Relaxed structures from a DFT study of these cases:
- tricarbonyl(cycloheptatriene)molybdenum adsorbed on a full inhibitor layer of butanal (bound by butanal → C4H7O* + ½ H2; 4.0 per nm²) on bare W(110)
- the reaction Mo(cht)(CO)3 → Mo(cht)(CO)2* + CO* (Mo(cht)(CO)3 = tricarbonyl(cycloheptatriene)molybdenum) at a full inhibitor layer of butanal (bound by butanal → C4H7O* + ½ H2; 4.0 per nm²) on bare W(110)
- the reaction [C4H7O]* + Mo(cht)(CO)3 → [C4H7O]Mo(cht)(CO)2* + CO (Mo(cht)(CO)3 = tricarbonyl(cycloheptatriene)molybdenum) at a full inhibitor layer of butanal (bound by butanal → C4H7O* + ½ H2; 4.0 per nm²) on bare W(110)
- the reaction Mo(cht)(CO)3 → C10H7MoO3* + H* (by C-H scission; Mo(cht)(CO)3 = tricarbonyl(cycloheptatriene)molybdenum) at a full inhibitor layer of butanal (bound by butanal → C4H7O* + ½ H2; 4.0 per nm²) on bare W(110)
- tricarbonyl(cycloheptatriene)molybdenum adsorbed on a full inhibitor layer of butanal (bound by butanal → C4H7O* + ½ H2; 4.0 per nm²), less one molecule per cell, on bare W(110)
- the reaction Mo(cht)(CO)3 → Mo(cht)(CO)2* + CO* (Mo(cht)(CO)3 = tricarbonyl(cycloheptatriene)molybdenum) at a full inhibitor layer of butanal (bound by butanal → C4H7O* + ½ H2; 4.0 per nm²), less one molecule per cell, on bare W(110)
- the reaction [C4H7O]* + Mo(cht)(CO)3 → [C4H7O]Mo(cht)(CO)2* + CO (Mo(cht)(CO)3 = tricarbonyl(cycloheptatriene)molybdenum) at a full inhibitor layer of butanal (bound by butanal → C4H7O* + ½ H2; 4.0 per nm²), less one molecule per cell, on bare W(110)
- the reaction Mo(cht)(CO)3 → C10H7MoO3* + H* (by C-H scission; Mo(cht)(CO)3 = tricarbonyl(cycloheptatriene)molybdenum) at a full inhibitor layer of butanal (bound by butanal → C4H7O* + ½ H2; 4.0 per nm²), less one molecule per cell, on bare W(110)

They can include metastable forms and reference structures, such as a clean host or a free molecule. Learned potentials proposed many of the starting structures, and made any amorphous part.

A slab (C34H50MoO9W84), relaxed in r2SCAN+rVV10 with the first 42 atoms held:
178
Lattice="12.9382 0 0 -5.9863 11.47 0 0 0 30" pbc="T T F"
W 3.862 0.273 6
W 11.586 0.819 6
W 6.373 1.365 6
W 1.159 1.912 6
W 8.883 2.458 6
W 3.669 3.004 6
W -1.545 3.55 6
W 6.179 4.096 6
W 0.965 4.643 6
W 8.69 5.189 6
W 3.476 5.735 6
W -1.738 6.281 6
W 5.986 6.827 6
W 0.772 7.374 6
W 8.497 7.92 6
W 3.283 8.466 6
W -1.931 9.012 6
W 5.793 9.558 6
W 0.579 10.104 6
W -4.635 10.651 6
W 3.09 11.197 6
W 0 0 8.235
W 7.724 0.546 8.235
W 2.51 1.092 8.235
W 10.235 1.639 8.235
W 5.021 2.185 8.235
W -0.193 2.731 8.235
W 7.531 3.277 8.235
W 2.317 3.823 8.235
W 10.042 4.37 8.235
W 4.828 4.916 8.235
W -0.386 5.462 8.235
W 7.338 6.008 8.235
W 2.124 6.554 8.235
W -3.09 7.101 8.235
W 4.635 7.647 8.235
W -0.579 8.193 8.235
W 7.145 8.739 8.235
W 1.931 9.285 8.235
W -3.283 9.832 8.235
W 4.441 10.378 8.235
W -0.772 10.924 8.235
W 6.369 1.364 10.412
W 8.704 5.186 10.44
W -1.934 9.004 10.411
W 3.859 0.265 10.477
W 11.581 0.825 10.478
W 1.174 1.898 10.484
W 8.867 2.438 10.463
W 3.664 3.008 10.507
W -1.553 3.564 10.453
W 6.184 4.094 10.487
W 0.97 4.653 10.474
W 3.486 5.717 10.486
W -1.726 6.307 10.492
W 5.978 6.823 10.514
W 0.771 7.376 10.455
W 8.496 7.912 10.489
W 3.275 8.472 10.462
W 5.802 9.551 10.48
W 0.573 10.115 10.466
W -4.65 10.647 10.503
W 3.091 11.208 10.451
W -0.77 10.921 12.546
W 10.273 1.672 12.616
W 4.985 2.177 12.63
W 7.536 3.284 12.569
W 9.988 4.311 12.613
W -0.398 5.492 12.632
W -3.042 7.093 12.618
W 4.573 7.653 12.617
W 1.919 9.291 12.552
W -3.302 9.769 12.637
W 12.908 -0.001 12.658
W -0.2 2.767 12.716
W 2.278 3.819 12.658
W 7.297 5.973 12.668
W 4.421 10.423 12.733
W 7.719 0.552 12.753
W 2.529 1.055 12.796
W 2.092 6.596 12.752
W -0.584 8.241 12.766
W 7.126 8.736 12.814
W 4.793 4.897 12.858
O -2.089 5.576 14.09
O 5.768 8.137 14.327
O 1.248 0.434 14.377
C 0.461 3.526 14.441
O 3.486 4.237 14.413
C 1.102 8.072 14.436
C 9.45 0.392 14.457
C 4.461 3.276 14.641
C 6.235 5.767 14.63
C 6.702 7.153 14.605
C -3.803 10.902 14.617
O 8.092 0.597 14.687
H 10.049 1.322 14.724
C 4.074 1.86 14.67
O -0.265 8.194 14.697
H 1.621 9.049 14.672
C -4.274 9.521 14.656
H 5.123 5.831 14.777
C 1.838 6.895 14.923
H 7.57 9.559 14.86
C 4.095 10.611 14.914
H 3.022 1.801 15.001
H 6.065 1.351 15.22
H -0.953 11.426 15.154
H 1.144 6.161 15.344
H 3.319 9.926 15.256
H 5.153 3.583 15.415
H 9.613 3.741 15.361
H 7.361 7.44 15.419
H -3.591 7.598 15.375
H -3.076 11.182 15.377
C 5.063 1.011 15.484
O 0.791 3.864 15.549
H 6.986 3.933 15.529
C -2.196 5.47 15.472
H 3.713 7.827 15.467
H -2.453 8.896 15.595
H 11.818 0.08 15.712
C -3.519 8.655 15.662
C 6.904 5.003 15.762
H 7.935 5.353 15.816
C 2.948 7.191 15.92
H 5.835 9.805 15.858
C 5.201 10.691 15.943
C 10.044 4.487 16.033
H -1.692 6.279 15.99
H 0.26 1.352 16.077
H 3.436 6.248 16.174
C 4.943 1.068 17.008
H 11.236 2.209 17.046
H 2.027 8.862 16.966
H 2.313 0.93 17.105
C 0.278 1.556 17.141
H 5.181 4.84 17.084
C 6.191 5.249 17.087
C -4.003 8.837 17.1
H 7.926 3.136 17.221
C 2.409 7.859 17.183
H 7.884 8.554 17.212
H 4.729 2.086 17.346
H 6.089 6.322 17.273
H 4.162 0.41 17.394
H -3.918 9.881 17.413
C 4.67 10.76 17.372
H 9.99 0.145 17.514
H 5.883 0.749 17.461
C 9.706 4.367 17.495
H 9.364 2.214 17.586
H 1.588 7.286 17.61
H 4.101 9.861 17.607
C 1.573 1.415 17.725
C -0.862 2.061 17.709
C 8.843 3.146 17.808
Mo 0.995 3.707 17.773
H 9.184 5.273 17.823
H -3.411 8.23 17.788
H 6.722 4.813 17.934
H 3.184 7.945 17.947
H 10.623 4.332 18.087
C -0.016 5.354 18.068
H 5.486 10.845 18.093
C 2.532 4.799 18.219
O -0.617 6.302 18.371
O 3.453 5.367 18.65
C 2.044 1.979 18.927
H 8.563 3.127 18.863
H 3.109 1.864 19.108
C -1.043 2.191 19.196
H 10.898 2.568 19.418
H 11.984 1.215 19.69
C -0.006 3.167 19.721
C 1.355 2.827 19.836
H -0.359 3.936 20.399
H 1.97 3.34 20.567

A slab (C24H42O6W84), relaxed in r2SCAN+rVV10 with the first 42 atoms held:
156
Lattice="12.9382 0 0 -5.9863 11.47 0 0 0 25" pbc="T T F"
W 3.862 0.273 6
W 11.586 0.819 6
W 6.373 1.365 6
W 1.159 1.912 6
W 8.883 2.458 6
W 3.669 3.004 6
W -1.545 3.55 6
W 6.179 4.096 6
W 0.965 4.643 6
W 8.69 5.189 6
W 3.476 5.735 6
W -1.738 6.281 6
W 5.986 6.827 6
W 0.772 7.374 6
W 8.497 7.92 6
W 3.283 8.466 6
W -1.931 9.012 6
W 5.793 9.558 6
W 0.579 10.104 6
W -4.635 10.651 6
W 3.09 11.197 6
W 0 0 8.235
W 7.724 0.546 8.235
W 2.51 1.092 8.235
W 10.235 1.639 8.235
W 5.021 2.185 8.235
W -0.193 2.731 8.235
W 7.531 3.277 8.235
W 2.317 3.823 8.235
W 10.042 4.37 8.235
W 4.828 4.916 8.235
W -0.386 5.462 8.235
W 7.338 6.008 8.235
W 2.124 6.554 8.235
W -3.09 7.101 8.235
W 4.635 7.647 8.235
W -0.579 8.193 8.235
W 7.145 8.739 8.235
W 1.931 9.285 8.235
W -3.283 9.832 8.235
W 4.441 10.378 8.235
W -0.772 10.924 8.235
W 6.371 1.358 10.409
W 8.687 5.18 10.409
W 0.771 7.381 10.448
W -1.932 9.005 10.408
W 3.088 11.204 10.449
W 3.861 0.263 10.488
W 11.585 0.827 10.472
W 1.166 1.898 10.491
W 8.875 2.465 10.474
W 3.654 3.001 10.511
W -1.544 3.556 10.453
W 6.179 4.086 10.488
W 0.965 4.646 10.471
W 3.485 5.72 10.487
W -1.747 6.289 10.473
W 5.971 6.824 10.51
W 8.496 7.91 10.488
W 3.281 8.472 10.469
W 5.803 9.544 10.487
W 0.571 10.112 10.473
W -4.65 10.648 10.51
W -0.39 5.466 12.548
W 10.239 1.636 12.558
W 4.996 2.153 12.635
W 7.534 3.259 12.566
W 7.313 5.975 12.634
W -3.086 7.086 12.563
W 1.93 9.28 12.553
W -3.305 9.795 12.633
W -0.768 10.907 12.566
W 2.276 3.821 12.655
W 4.592 7.644 12.652
W 6.907 11.468 12.652
W 7.701 0.541 12.762
W 2.499 1.071 12.828
W -0.198 2.772 12.779
W 10.01 4.365 12.763
W 4.814 4.89 12.835
W 2.116 6.589 12.753
W -0.604 8.19 12.765
W 7.13 8.715 12.834
W 4.432 10.413 12.752
O 1.189 0.408 14.375
C 9.446 0.426 14.442
O 3.506 4.232 14.393
C -1.196 4.29 14.42
C 1.145 8.074 14.441
O 5.817 8.059 14.388
C 4.466 3.256 14.633
H -0.661 5.277 14.615
C 6.354 5.682 14.645
C 6.777 7.083 14.629
C -4.265 9.505 14.644
C -3.839 10.903 14.624
O 8.088 0.579 14.695
H 9.993 1.399 14.656
C 4.041 1.855 14.652
O 10.385 4.443 14.693
O -0.214 8.222 14.696
H 1.685 9.05 14.653
H 2.956 1.851 14.905
H 5.263 5.684 14.875
C 1.878 6.896 14.937
H 7.582 9.509 14.873
C 4.183 10.712 14.936
C -0.446 3.144 14.968
H 7.156 3.768 15.309
H 1.176 6.159 15.333
H -3.468 7.592 15.317
H 3.467 9.989 15.333
H -1.124 11.402 15.263
H -1.155 2.415 15.372
H 5.162 3.55 15.411
H 7.47 7.377 15.41
H -3.147 11.201 15.407
H 5.93 1.285 15.485
H 8.214 5.124 15.549
H 3.707 7.871 15.535
H -2.406 8.946 15.55
H 11.983 0.223 15.566
C 4.884 0.985 15.589
H 1.543 3.814 15.568
C 7.164 4.825 15.619
C -3.457 8.65 15.621
C 2.993 7.145 15.935
C 5.294 10.944 15.942
C 0.607 3.484 16.026
H 3.548 6.211 16.073
H 5.863 10.014 16.051
H 1.208 1.441 16.45
H 0.246 4.338 16.62
C 0.874 2.331 16.985
C 4.472 1.084 17.057
C 6.688 4.957 17.065
C -3.934 8.792 17.066
H 3.449 0.737 17.22
H 10.201 0.852 17.232
H 5.644 4.649 17.179
H 7.961 8.483 17.181
H 1.918 8.571 17.174
C 2.464 7.63 17.285
C 4.753 11.373 17.305
H 4.521 2.12 17.402
H 6.757 5.995 17.4
H -3.869 9.833 17.392
H -0.037 2.063 17.526
H 5.138 0.488 17.684
H 1.636 2.602 17.72
H 7.296 4.346 17.735
H 1.776 6.9 17.719
H -3.325 8.188 17.741
H 4.054 10.629 17.697
H 11.545 0.027 18.034
H 3.278 7.796 17.996

A slab (C34H50MoO9W84), relaxed in r2SCAN+rVV10 with the first 42 atoms held:
178
Lattice="12.9382 0 0 -5.9863 11.47 0 0 0 30" pbc="T T F"
W 3.862 0.273 6
W 11.586 0.819 6
W 6.373 1.365 6
W 1.159 1.912 6
W 8.883 2.458 6
W 3.669 3.004 6
W -1.545 3.55 6
W 6.179 4.096 6
W 0.965 4.643 6
W 8.69 5.189 6
W 3.476 5.735 6
W -1.738 6.281 6
W 5.986 6.827 6
W 0.772 7.374 6
W 8.497 7.92 6
W 3.283 8.466 6
W -1.931 9.012 6
W 5.793 9.558 6
W 0.579 10.104 6
W -4.635 10.651 6
W 3.09 11.197 6
W 0 0 8.235
W 7.724 0.546 8.235
W 2.51 1.092 8.235
W 10.235 1.639 8.235
W 5.021 2.185 8.235
W -0.193 2.731 8.235
W 7.531 3.277 8.235
W 2.317 3.823 8.235
W 10.042 4.37 8.235
W 4.828 4.916 8.235
W -0.386 5.462 8.235
W 7.338 6.008 8.235
W 2.124 6.554 8.235
W -3.09 7.101 8.235
W 4.635 7.647 8.235
W -0.579 8.193 8.235
W 7.145 8.739 8.235
W 1.931 9.285 8.235
W -3.283 9.832 8.235
W 4.441 10.378 8.235
W -0.772 10.924 8.235
W 6.374 1.36 10.394
W -1.933 9 10.411
W 3.094 11.205 10.443
W 3.857 0.257 10.471
W 11.585 0.838 10.473
W 1.158 1.905 10.497
W 8.897 2.47 10.476
W 3.655 3.003 10.497
W -1.554 3.575 10.479
W 6.167 4.103 10.473
W 0.965 4.654 10.469
W 8.686 5.157 10.465
W 3.484 5.722 10.477
W -1.749 6.281 10.489
W 5.985 6.822 10.517
W 0.77 7.383 10.45
W 8.503 7.895 10.493
W 3.283 8.468 10.458
W 5.808 9.547 10.475
W 0.567 10.109 10.463
W -4.647 10.645 10.502
W 7.483 3.153 12.546
W 1.922 9.271 12.538
W 12.895 0.022 12.627
W 10.242 1.639 12.586
W 4.967 2.13 12.591
W 2.306 3.84 12.637
W -0.353 5.468 12.587
W -3.08 7.065 12.583
W 4.587 7.653 12.609
W -3.318 9.794 12.644
W -0.777 10.9 12.552
W 7.708 0.501 12.727
W 7.314 5.976 12.732
W 4.443 10.43 12.717
W 2.504 1.066 12.795
W -0.209 2.803 12.764
W 4.811 4.909 12.826
W 2.122 6.602 12.753
W -0.618 8.186 12.767
W 7.163 8.713 12.822
W 10.013 4.382 13.166
O 1.15 0.501 14.336
C 8.492 3.86 14.264
O 5.749 8.234 14.319
O 3.555 4.225 14.38
C 1.136 8.126 14.438
C 9.431 0.371 14.455
C 4.119 1.831 14.615
C 4.524 3.24 14.583
C -0.762 4.3 14.585
C 6.686 7.236 14.592
C -4.319 9.609 14.624
C -3.873 11.002 14.58
O 8.068 0.443 14.654
H 9.94 1.36 14.702
H -0.187 5.266 14.697
C 6.176 5.861 14.727
H 5.061 5.975 14.72
O -0.227 8.251 14.697
H 1.662 9.106 14.651
O 7.613 3.183 14.783
H 7.522 9.649 14.816
H 3.051 1.776 14.88
C 1.868 6.952 14.934
C 4.195 10.668 14.909
C -0.07 3.082 14.977
O -2.07 4.431 15.026
H 2.045 3.14 15.169
H 3.493 9.893 15.227
H -1.073 11.374 15.23
H -0.832 2.377 15.324
H 5.272 3.536 15.306
H 6.027 1.24 15.416
H 1.157 6.24 15.351
H 7.349 7.537 15.398
H -3.194 11.294 15.376
C 4.978 0.964 15.537
H -3.657 7.775 15.549
H 3.726 7.877 15.514
H -2.519 9.087 15.647
C -3.587 8.853 15.724
H 11.788 0.316 15.811
C 1.199 2.993 15.819
H 6.027 10.049 15.823
C 2.998 7.168 15.916
H 3.518 6.215 16.011
C 5.28 10.835 15.952
C 6.603 5.329 16.108
H 1.252 1.96 16.167
H 6.46 4.263 16.248
H 7.685 5.454 16.178
H -1.969 6.96 16.382
H 1.521 4.956 16.695
C 4.596 1.101 17.011
C 1.465 3.915 17.003
H 5.823 7.149 17.059
C -4.116 9.248 17.105
H 3.552 0.832 17.193
C 5.89 6.072 17.241
H 8.753 6.684 17.217
H 1.975 8.569 17.236
H -4.156 10.336 17.201
H 4.733 2.134 17.342
C 9.103 2.709 17.293
C -2.063 6.45 17.336
C 2.536 7.632 17.296
H 7.805 8.878 17.264
O 8.236 1.937 17.373
H 2.445 3.652 17.417
Mo 10.486 4.061 17.354
H 4.873 5.701 17.373
H 0.015 6.278 17.366
C 4.713 10.721 17.365
H 4.225 9.752 17.489
H 9.954 0.024 17.56
H 5.231 0.469 17.633
C -1.279 2.522 17.603
H 0.732 3.827 17.797
C 9.539 6.184 17.761
H 1.893 6.889 17.772
C -0.889 6.037 17.905
H -3.487 8.862 17.907
O -0.597 1.657 17.978
H 3.388 7.794 17.96
H 5.499 10.809 18.115
H 6.403 5.932 18.192
C 9.099 5.266 18.738
H 8.026 5.144 18.811
C -0.779 5.495 19.301
C -1.678 4.282 19.465
C 9.859 4.363 19.519
H 0.253 5.2 19.493
H -1.238 3.439 19.987
H -1.031 6.266 20.042
H 9.3 3.6 20.05

A slab (C33H50MoO8W84), relaxed in r2SCAN+rVV10 with the first 42 atoms held:
176
Lattice="12.9382 0 0 -5.9863 11.47 0 0 0 30" pbc="T T F"
W 3.862 0.273 6
W 11.586 0.819 6
W 6.373 1.365 6
W 1.159 1.912 6
W 8.883 2.458 6
W 3.669 3.004 6
W -1.545 3.55 6
W 6.179 4.096 6
W 0.965 4.643 6
W 8.69 5.189 6
W 3.476 5.735 6
W -1.738 6.281 6
W 5.986 6.827 6
W 0.772 7.374 6
W 8.497 7.92 6
W 3.283 8.466 6
W -1.931 9.012 6
W 5.793 9.558 6
W 0.579 10.104 6
W -4.635 10.651 6
W 3.09 11.197 6
W 0 0 8.235
W 7.724 0.546 8.235
W 2.51 1.092 8.235
W 10.235 1.639 8.235
W 5.021 2.185 8.235
W -0.193 2.731 8.235
W 7.531 3.277 8.235
W 2.317 3.823 8.235
W 10.042 4.37 8.235
W 4.828 4.916 8.235
W -0.386 5.462 8.235
W 7.338 6.008 8.235
W 2.124 6.554 8.235
W -3.09 7.101 8.235
W 4.635 7.647 8.235
W -0.579 8.193 8.235
W 7.145 8.739 8.235
W 1.931 9.285 8.235
W -3.283 9.832 8.235
W 4.441 10.378 8.235
W -0.772 10.924 8.235
W 6.375 1.358 10.4
W 8.696 5.178 10.424
W -1.933 9.004 10.412
W 3.087 11.204 10.445
W 3.862 0.26 10.48
W 11.581 0.828 10.466
W 1.166 1.903 10.486
W 8.879 2.467 10.486
W 3.654 3.004 10.506
W -1.555 3.562 10.461
W 6.187 4.091 10.49
W 0.958 4.653 10.474
W 3.482 5.718 10.483
W -1.748 6.285 10.485
W 5.976 6.824 10.505
W 0.766 7.377 10.453
W 8.5 7.907 10.492
W 3.276 8.47 10.465
W 5.804 9.543 10.477
W 0.57 10.11 10.47
W -4.648 10.648 10.504
W 1.915 9.273 12.547
W 12.884 0.008 12.632
W 10.237 1.617 12.576
W 5.021 2.15 12.603
W 7.544 3.255 12.581
W -0.406 5.45 12.58
W -3.088 7.073 12.579
W 4.581 7.638 12.629
W -3.317 9.798 12.647
W -0.773 10.903 12.561
W -0.217 2.769 12.727
W 2.289 3.839 12.657
W 7.328 5.975 12.651
W 4.432 10.413 12.732
W 7.703 0.536 12.753
W 2.516 1.063 12.804
W 10.017 4.348 12.832
W 4.816 4.909 12.813
W 2.103 6.592 12.758
W -0.616 8.189 12.777
W 7.133 8.72 12.828
O 1.145 0.514 14.349
O 3.576 4.183 14.377
O 5.779 8.092 14.352
C 9.438 0.371 14.472
C -1.116 4.162 14.504
C 1.13 8.085 14.462
C 4.1 1.792 14.618
C 4.517 3.188 14.615
C 6.283 5.72 14.609
C 6.73 7.116 14.617
C -4.319 9.607 14.624
C -3.888 11.005 14.588
O 8.069 0.517 14.674
H -0.635 5.167 14.705
O -0.235 8.221 14.708
H 1.659 9.053 14.692
H 9.985 1.316 14.758
O 10.462 4.2 14.843
H 5.172 5.773 14.754
H 7.52 9.62 14.821
H 3.024 1.75 14.872
C -0.267 3.041 14.921
C 1.837 6.886 14.938
C 4.116 10.601 14.905
H 1.85 2.97 15.063
H 3.346 9.883 15.192
H -1.085 11.313 15.158
H 1.096 6.183 15.319
H 5.999 1.178 15.409
H -0.848 2.225 15.354
H 5.229 3.467 15.376
H 7.033 3.824 15.382
H 7.392 7.404 15.43
H -3.205 11.287 15.383
C 4.951 0.89 15.514
H -3.594 7.785 15.517
H 3.639 7.846 15.621
H -2.501 9.126 15.643
C 1.029 3.34 15.665
H 1.192 4.418 15.702
C 6.94 4.874 15.689
C -3.562 8.861 15.714
H 7.975 5.205 15.804
H 5.916 9.868 15.807
H 3.563 6.124 15.921
C 2.968 7.041 15.936
H 11.691 0.129 15.972
C 5.172 10.644 15.992
H -1.855 6.663 16.134
H 5.127 4.768 16.895
C 4.58 0.948 16.994
H 1.076 1.671 17.047
C 6.19 4.993 17.016
H 8.886 6.753 17.048
C 1.238 2.75 17.051
H 0.045 5.658 17.107
C -1.981 6.218 17.119
C -4.103 9.22 17.099
H 3.541 0.66 17.175
H -4.177 10.305 17.207
O 7.822 1.973 17.296
C 8.728 2.709 17.269
Mo 10.213 3.941 17.305
H 7.828 8.82 17.253
H 4.717 1.961 17.38
H 2.268 2.939 17.365
H 6.25 6.017 17.399
C 2.478 7.283 17.363
H 1.83 8.162 17.421
H 4.074 9.395 17.355
C 4.543 10.38 17.358
H 5.229 0.288 17.572
C 11.183 2.287 17.649
C 9.616 6.194 17.611
H 3.77 11.115 17.589
C -0.872 5.632 17.679
H 1.908 6.426 17.727
H 0.574 3.179 17.797
H 6.59 4.31 17.764
H -3.463 8.845 17.898
H 3.315 7.434 18.049
O 11.718 1.375 18.13
H 5.285 10.407 18.156
C 9.07 5.432 18.663
H 8 5.529 18.79
C -0.81 5.203 19.118
H 0.172 4.78 19.33
C -1.871 4.15 19.384
C 9.699 4.452 19.465
H -0.939 6.063 19.788
H -1.545 3.279 19.944
H 9.045 3.82 20.057

A slab (C30H43MoO8W84), relaxed in r2SCAN+rVV10 with the first 42 atoms held:
166
Lattice="12.9382 0 0 -5.9863 11.47 0 0 0 27.5" pbc="T T F"
W 3.862 0.273 6
W 11.586 0.819 6
W 6.373 1.365 6
W 1.159 1.912 6
W 8.883 2.458 6
W 3.669 3.004 6
W -1.545 3.55 6
W 6.179 4.096 6
W 0.965 4.643 6
W 8.69 5.189 6
W 3.476 5.735 6
W -1.738 6.281 6
W 5.986 6.827 6
W 0.772 7.374 6
W 8.497 7.92 6
W 3.283 8.466 6
W -1.931 9.012 6
W 5.793 9.558 6
W 0.579 10.104 6
W -4.635 10.651 6
W 3.09 11.197 6
W 0 0 8.235
W 7.724 0.546 8.235
W 2.51 1.092 8.235
W 10.235 1.639 8.235
W 5.021 2.185 8.235
W -0.193 2.731 8.235
W 7.531 3.277 8.235
W 2.317 3.823 8.235
W 10.042 4.37 8.235
W 4.828 4.916 8.235
W -0.386 5.462 8.235
W 7.338 6.008 8.235
W 2.124 6.554 8.235
W -3.09 7.101 8.235
W 4.635 7.647 8.235
W -0.579 8.193 8.235
W 7.145 8.739 8.235
W 1.931 9.285 8.235
W -3.283 9.832 8.235
W 4.441 10.378 8.235
W -0.772 10.924 8.235
W 6.351 1.34 10.436
W 1.169 1.928 10.432
W -1.539 3.558 10.439
W 8.7 5.189 10.409
W 5.797 9.553 10.446
W 3.853 0.269 10.476
W 11.605 0.827 10.464
W 8.88 2.461 10.458
W 3.654 3.016 10.488
W 6.184 4.092 10.472
W 0.963 4.648 10.501
W 3.485 5.74 10.489
W -1.721 6.269 10.48
W 5.974 6.824 10.473
W 0.785 7.388 10.506
W 8.492 7.922 10.466
W 3.284 8.482 10.462
W -1.937 9.019 10.497
W 0.568 10.103 10.507
W -4.641 10.661 10.486
W 3.068 11.193 10.471
W 10.283 1.627 12.52
W 7.547 3.273 12.536
W -0.415 5.394 12.638
W 7.276 5.985 12.649
W -3.151 6.945 12.601
W 4.591 7.644 12.64
W 6.937 11.467 12.588
W 2.497 1.118 12.682
W 5.058 2.172 12.689
W 2.353 3.763 12.668
W 2.183 6.641 12.677
W 7.097 8.761 12.676
W 1.904 9.313 12.736
W -3.316 9.751 12.732
W 4.418 10.423 12.699
W 7.729 0.611 12.765
W -0.146 2.738 12.764
W 10.059 4.309 12.769
W 4.835 4.937 12.755
W -0.637 8.188 12.789
W -0.763 10.981 12.777
C -2.476 8.203 14.191
C 0.256 9.781 14.241
C -2.746 11.166 14.227
O -0.184 6.692 14.287
O 5.877 8.242 14.313
C 9.625 0.446 14.408
O 3.63 4.25 14.379
C 6.972 7.401 14.52
H 10.191 1.405 14.594
C 4.806 3.552 14.599
C -1.171 3.981 14.587
O -2.982 7.076 14.649
O 2.488 0.682 14.684
O 8.288 0.664 14.65
O 10.365 4.059 14.681
O 1.502 9.682 14.713
C 6.665 5.997 14.785
C 4.872 2.165 14.942
C -0.523 2.706 14.946
C 1.018 6.957 14.866
C 4.345 10.724 14.894
H -0.728 4.862 15.05
H 5.53 4.163 15.126
H 5.612 5.979 15.088
H 7.755 7.861 15.122
H 12.304 0.115 15.167
H 1.714 4.976 15.158
C 1.934 6.029 15.239
H 1.131 7.96 15.234
Mo -1.618 9.757 15.163
H 3.931 1.75 15.284
H 11.651 2.018 15.289
H 6.954 2.342 15.385
H 3.664 10.017 15.368
H 1.507 3.175 15.61
H 8.601 5.537 15.593
C 5.616 10.919 15.7
H 6.289 0.825 15.834
C 6.064 1.889 15.831
H 7.464 4.241 15.764
C 7.556 5.329 15.823
H 6.124 9.957 15.778
H 3.974 6.031 15.872
C 0.588 2.717 15.988
H 3.143 7.557 16.102
H 0.867 1.676 16.169
C 3.024 6.47 16.17
H -0.802 7.003 16.64
H -4.458 8.707 16.569
H -3.999 10.992 16.617
H 0.707 8.824 16.948
C -3.471 8.986 16.916
C -3.2 10.328 16.93
C -1.217 7.945 16.976
C 11.332 0.001 17.099
H 10.791 0.951 17.058
C -0.35 9.009 17.104
H 3.999 0.581 17.166
H 5.687 3.497 17.248
H -0.011 4.444 17.178
C 7.214 5.802 17.237
H -3.059 6.936 17.235
C -1.952 10.972 17.164
C 5.921 2.432 17.254
C 0.16 3.371 17.301
H 7.378 6.878 17.344
C -0.681 10.38 17.276
H 0.158 11.057 17.382
H 6.163 5.616 17.476
C -2.624 7.898 17.5
C 2.724 6.049 17.61
H 12.259 0.164 17.656
H -0.77 2.93 17.667
H 2.66 4.962 17.687
H 4.73 10.769 17.667
H 5.132 1.941 17.827
H 6.856 2.305 17.807
H 7.823 5.291 17.986
H 1.773 6.462 17.957
H 0.921 3.247 18.076
H 3.512 6.392 18.284
H -2.624 7.968 18.596
